Crystal; System; Method; Result
first transition state (TS1) in the aqueous reaction of F⁻ with GaCl₂(H₂O)-OGa(OH)₂(H₂O) (Ga₂O₃ model cluster, Ga-O scission); "3 further explicit waters, etchant at 1 mol/L, a path on which the metal first binds the new group; at this point: Ga-F forms"; B3LYP-D4/C-PCM; "Ga-O distance (bond to the leaving group) 1.907 Å; magnitude of the imaginary frequency 109 cm-1; Ga-F distance (forming bond) 2.584 Å; angle between the forming bond and the bond to the leaving group 80 degrees"
third transition state (TS3) on the pathway in which HF₂⁻ attacks GaCl₂(H₂O)-OGa(OH)₂(H₂O) (a cluster representing Ga₂O₃) in water and cleaves its Ga–O bond; "3 further explicit waters, etchant at 1 mol/L, a path on which the metal first binds the new group; at this point: Ga-O breaks"; B3LYP-D4/C-PCM; "Ga-O distance (bond to the leaving group) 2.736 Å; magnitude of the imaginary frequency 76 cm-1"
third transition state in the aqueous cleavage of the Ga-O bond of Ga(OH)2(H2O)-OSi(OH)3 (a cluster model of a silicate of Ga) by HF; "3 further explicit waters, etchant at 1 mol/L, a path on which the metal first binds the new group; at this point: Ga-O breaks"; B3LYP-D4/C-PCM; "Ga-O distance (bond to the leaving group) 2.561 Å; magnitude of the imaginary frequency 67 cm-1"